Calculated properties

When hexagonal RbNbTe₂ (P6₃/mmc, hexagonal) is calculated with G0W0 from r2SCAN, the onset energy of fast electron-initiated impact ionization (G0W0) is 2.2 eV, the calculated Eg (G0W0, as used in the ionization rates) is 0.99 eV, the hole energy at the onset of rapid impact ionization from G₀W₀ is 3.3 eV and the hot-electron lifetime 15 eV above the conduction band edge (G0W0) is 0.45 fs. We ran G0W0 from r2SCAN on hexagonal HfBr₂ (P6₃/mmc, hexagonal) and found that its onset energy of fast electron-initiated impact ionization (G0W0) is 3 eV, its calculated Eg (G0W0, as used in the ionization rates) is 1.24 eV, its hole energy at the onset of rapid impact ionization from G₀W₀ is 6.0 eV and its hot-electron lifetime 15 eV above the conduction band edge (G0W0) is 0.55 fs. When orthorhombic Na₂CdGeO₄ (Pmn2₁, orthorhombic) is calculated with G0W0 from r2SCAN, the onset energy of fast electron-initiated impact ionization (G0W0) is 11.3 eV, the calculated Eg (G0W0, as used in the ionization rates) is 4.62 eV, the hole energy at the onset of rapid impact ionization from G₀W₀ is 17.1 eV and the hot-electron lifetime 15 eV above the conduction band edge (G0W0) is 2.45 fs. We ran G0W0 from r2SCAN on tetragonal HfTa₆TeO₂₀ (P4̄m2, tetragonal) and found that its onset energy of fast electron-initiated impact ionization (G0W0) is 10.5 eV, its hole energy at the onset of rapid impact ionization from G₀W₀ is 6.6 eV, its hot-electron lifetime 15 eV above the conduction band edge (G0W0) is 2.15 fs and its calculated Eg (G0W0, as used in the ionization rates) is 2.10 eV. We ran G0W0 from r2SCAN on orthorhombic Li₂GaGeO₃N (Ama2, orthorhombic) and found that its onset energy of fast electron-initiated impact ionization (G0W0) is 12.7 eV, its calculated Eg (G0W0, as used in the ionization rates) is 5.42 eV, its hole energy at the onset of rapid impact ionization from G₀W₀ is 12.2 eV and its hot-electron lifetime 15 eV above the conduction band edge (G0W0) is 3.03 fs. When monoclinic Sr₂PbTiO₆ (P2₁/c, monoclinic) is calculated with G0W0 from r2SCAN, the onset energy of fast electron-initiated impact ionization (G0W0) is 9.2 eV, the hole energy at the onset of rapid impact ionization from G₀W₀ is 4.1 eV, the hot-electron lifetime 15 eV above the conduction band edge (G0W0) is 1.24 fs and the calculated Eg (G0W0, as used in the ionization rates) is 2.47 eV. We ran G0W0 from r2SCAN on hexagonal KNbTe₂ (P6₃/mmc, hexagonal) and found that its onset energy of fast electron-initiated impact ionization (G0W0) is 2.3 eV, its calculated Eg (G0W0, as used in the ionization rates) is 1.01 eV, its hole energy at the onset of rapid impact ionization from G₀W₀ is 3.3 eV and its hot-electron lifetime 15 eV above the conduction band edge (G0W0) is 0.44 fs. We ran G0W0 from r2SCAN on orthorhombic Ra₂PbTiO₆ (Amm2, orthorhombic) and found that its onset energy of fast electron-initiated impact ionization (G0W0) is 10.0 eV, its calculated Eg (G0W0, as used in the ionization rates) is 1.71 eV, its hole energy at the onset of rapid impact ionization from G₀W₀ is 3.3 eV and its hot-electron lifetime 15 eV above the conduction band edge (G0W0) is 2.18 fs.